Calculated properties

[r²SCAN] amorphous In-Ga-Zn oxide (In:Ga:Zn = 3:2:1), In atom (neighbours O at 2.12, 2.14, 2.16, 2.16 and 2.43 Å; nearest metal Ga at 3.06 Å; 2.77 Å from the defect) at an O vacancy holding one H (charge 0; as H on metal; the missing O was bonded to 1 In, 1 Ga and 1 Zn; nearest metals Ga at 1.9 Å, In at 2.0 Å, Zn at 2.3 Å, In at 2.8 Å and Ga at 3.0 Å) (remark: not checked against measurements; a learned potential made the glass; it may ionize in a larger cell; this method's Ga and In couplings were 30 to 70% too small in two measured radicals; the isotropic part lacks core polarization; this form is never the stable one in HSE06): isotropic hyperfine constant A_iso of ¹¹⁵In = 894 MHz, ¹¹⁵In hyperfine coupling tensor principal component (smallest in magnitude) = 869 MHz, second-strongest principal hyperfine coupling to the indium-115 nucleus = 873 MHz, ¹¹⁵In hyperfine interaction along the principal axis of strongest coupling = 941 MHz
[optB88-vdW//r²SCAN+rVV10] OH-terminated amorphous Al2O3 (7.2 OH nm⁻²), (tert-butyl)(dimethylamino)dimethylsilane adsorbed, 1.11 nm² cell (remark: not checked against measurements; one patch of a glass that a learned potential made; the slab has a lower form): molecular adsorption energy (negative if bound) = -1.25 eV
[scalar-relativistic r²SCAN] pair of neutral H and Pb atoms in vacuum, lowest electronic state found, relative to the separate atoms (remark: not checked against measurements): potential energy of interaction with the atoms 0.3 Å apart = 557.6 eV, potential energy of interaction with the atoms 0.35 Å apart = 387.0 eV, potential energy of interaction with the atoms 0.4 Å apart = 275.2 eV
[r²SCAN+rVV10] CO on the fully Si–CH3 terminated Si(111) surface, coverage 0.87 per nm², intact: slab deformation energy = 0.00 eV, E(adsorbate in adsorbed geometry) − E(relaxed free adsorbate) = 0.00 eV, ΔE_int of the deformed adsorbate and slab = -0.10 eV, non-local van der Waals contribution to the adsorption energy = -0.07 eV, adsorption ΔZPE = 0.01 eV, maximum adsorbate vibrational wavenumber (harmonic approximation) = 2188 1/cm
[transition-state theory on HSE06-D3(BJ)//r²SCAN+rVV10] OH-terminated amorphous HfO2 (6.7 OH nm⁻²), C6H6 adsorbed, 1.19 nm² cell (remark: not checked against measurements; one patch of a glass that a learned potential made): activation energy for molecular desorption from the Arrhenius equation at 250 °C = 0.79 eV, log10 of the rate coefficient for molecular desorption in s⁻¹ at 150 °C = 5.8, log10 of the rate coefficient for molecular desorption in s⁻¹ at 250 °C = 7.6, log10 of the rate coefficient for molecular desorption in s⁻¹ at 350 °C = 8.8, log10 of the rate coefficient for molecular desorption in s⁻¹ at 450 °C = 9.6
[HSE06-D3(BJ)//r²SCAN+rVV10] hydroxylated monoclinic ZrO2 (-111) surface with a bridging OH density of 4.5 nm⁻², acetylacetone (enol) adsorbed, 1.33 nm² cell (remark: not checked against measurements): molecular adsorption energy (negative if bound) = -1.25 eV
[harmonic transition-state theory on rev-vdW-DF2] the reaction SiH2* → SiH* + H* on Si-terminated tetragonal MoSi2(112) (remark: this method missed its lab check on barriers; the surface itself rearranges; no saddle, as the path falls straight to the products): log10 of the forward rate constant in s⁻¹ at 200 °C = 6.7, log10 of the forward rate constant in s⁻¹ at 300 °C = 7.7, log10 of the forward rate constant in s⁻¹ at 400 °C = 8.4, log10 of the reverse rate coefficient in s⁻¹ per surface site at 300 °C, for unit coverages of the reacting species = 6.0
[HSE] interstitial H atom near the interface of a Si3N4 layer on Si(001), 0.5 Å into the Si from interface 1, bonded to 1 N at charge +1, bonded to 1 Si at charge -1, Fermi level at the VBM of Si, against H2 molecules (remark: one site in one model; the H stays a proton, with its electrons on the stack's own atoms; not checked against measurements): E_f (q = 0) = 0.80 eV
[PBEsol on HSE06 geometries] Si2N2O (Cmc21), oxygen divacancy (V_O–V_O), charge -1, spin 1/2, about Cs symmetry: total spin population on the N atoms = 0.27 electrons, total spin population on the O atoms = 0.03 electrons, total spin population on the Si atoms = 0.70 electrons
[harmonic transition-state theory on rev-vdW-DF2] AlH(CH3)2Cl(ads) → Al(CH3)2Cl(ads) + H(ads) on Al-terminated Al3Ta(110) (remark: this method missed its lab check on barriers): log10 of the forward rate constant in s⁻¹ at 200 °C = 4.2, log10 of the forward rate constant in s⁻¹ at 300 °C = 5.5, log10 of the forward rate constant in s⁻¹ at 400 °C = 6.5, log10 of the reverse rate coefficient in s⁻¹ per surface site at 300 °C, for unit coverages of the reacting species = 6.6
[rev-vdW-DF2] adsorbed O3 on clean RuAl(110), coverage 1.00 per nm², reacted: split into 3 × O (on Al and Ru), 2 O-O bonds opened: shortest interfacial O-Ru bond, adsorbate O to substrate Ru = 2.02 angstrom
[PBEsol ΔSCF on r²SCAN+rVV10 geometries] amorphous InGaZnO4 with a surface OH density of 6.9 nm⁻², O atom (bonded to H and C, and to Ga of the surface; donating an H bond to O) of intact adsorbed MeOH, coverage 0.86 per nm² (remark: not checked against measurements; one small patch, and a learned potential made the glass; the surface is metastable, as it has a lower form; at best metastable, as a reacted form is lower): ΔBE(O 1s) vs. O bonded to H and C in MeOH(g) = -1.01 eV
[optB88-vdW//rev-vdW-DF2] MoCp(CO)2 adsorbed on Mo(111) (remark: the same calculation in rev-vdW-DF2 missed its lab check): formation energy ΔEf with respect to solid molybdenum and gaseous CH4, H2O and H2 = 5.44 eV
[r²SCAN+rVV10] TiO2/GeO2 superlattice (rutile phase, (100) stacking), 1 and 3 cation planes in turn, stress-free, space group P2/m (remark: not checked against measurements): average Ti bond length = 1.941 angstrom, shortest Ti bond length = 1.925 angstrom, effective CN of Ti atoms = 6, greatest distance of any Ti atom from its ideal site = 0.00 angstrom, average Ge bond length = 1.892 angstrom, shortest Ge bond length = 1.883 angstrom
[GGA-PBEsol] Gd,Ce-codoped polar orthorhombic (Pca2_1) Hf0.5Zr0.5O2 with Gd on 6.25% and Ce on 3.12% of the cation sites and compensating vacancies on 1.56% of the O sites, stress-free, one quasi-random Zr15Hf14Gd2CeO63 cell, single domain, axis 1 the long one and 3 along the polarization as counted from fluorite (remark: not checked against measurements): elastic tensor component C44 = 78 GPa, elastic tensor component C55 = 74 GPa, elastic tensor component C66 = 106 GPa
[PBE0-D3(BJ)//ωB97X-D3(BJ)] gas-phase ion-pair formation e⁻ + ZnCl(OPh) → ZnCl⁻ + OPh⁺ + e⁻ (remark: not checked against measurements): 0 K thermochemical threshold energy = 9.39 eV
[scalar-relativistic CCSD(T)] an isolated pair of neutral F and Sr atoms, lowest electronic state found, relative to the separate atoms (remark: not checked against measurements): potential energy of interaction with the atoms 0.45 Å apart = 963.1 eV, potential energy of interaction with the atoms 0.5 Å apart = 720.3 eV, potential energy of interaction with the atoms 0.6 Å apart = 419.8 eV, potential energy of interaction with the atoms 0.7 Å apart = 244.5 eV, potential energy of interaction with the atoms 0.8 Å apart = 141.9 eV, potential energy of interaction with the atoms 0.9 Å apart = 83.53 eV
[TASK] oxygen vacancy near the a-Al2O3/a-In3GaZn2O8 interface, 0.1 Å into the amorphous In3GaZn2O8 from interface 1, at a site bonded to 1 Al + 1 Ga + 1 In (remark: one site in one model; a lower structure may be missing; the same calculation in HSE06 missed its lab check): defect effective U parameter centered on charge state +1 = -1.33 eV
[RPBE//rev-vdW-DF2] hydrogen transfer from adsorbed CH3CH2CH2 to the Si-terminated TiSi(210) surface (b < c < a setting) to form adsorbed CH3CH2CH (remark: the barrier may be too low, as DFT didn't follow the whole path): reaction barrier measured from the adsorbed reactant = 0.73 eV
[HSE06+rVV10 on r²SCAN+rVV10 geometries] one Rh atom on free-standing monolayer 1H-MoS2 with Re in place of one Mo (remark: not checked against measurements): ΔE‡ for passage through the sheet, relative to the landing site = 3.88 eV
[scalar-relativistic LDA] pair of neutral Al and Ag atoms in vacuum, lowest electronic state found, head-on collision, by centre-of-mass energy (remark: not checked against measurements): turning-point distance for a collision energy of 1000 eV = 0.524 angstrom, turning-point distance for a collision energy of 3000 eV = 0.3539 angstrom
[HSE] an O vacancy near the interface of HfO2 on Si(001), 3.8 Å into the amorphous HfO2 from interface 1, the upper (001) face of Si against HfO2, at a site bonded to 4 Hf (remark: one site in one model; one charge is only metastable; this method missed its lab check): vertical transition level relative to the Si valence band maximum, q = 0 → +1 = 0.62 eV, relaxation energy after the vertical transition from charge 0 to +1 = 1.19 eV, mass-weighted structural difference between the equilibrium geometries in charge states +1 and 0 = 5.1 amu^½ Å
[ωB97M-V/SMD//B3LYP-D4 with 12 explicit outer waters] CH3S⁻(aq), singlet; ligand, in any protonation state: methanethiolate (remark: a structure keeps a stray imaginary mode): avg. total IAO charge on outer H₂O = -0.41 e
[ωB97M-V//PBE0-D3(BJ)] the gas-phase reaction AuCl(NH3) → AuCl + NH3 (remark: this method missed its lab check): ΔH_diss(298 K) of the bond = 182.2 kJ mol⁻¹, G(products) − G(reactants) at 298 K and 1 bar = 139 kJ mol⁻¹, G(products) − G(reactants) at 500 K and 1 bar = 110 kJ mol⁻¹, G(products) − G(reactants) at 700 K and 1 bar = 81 kJ mol⁻¹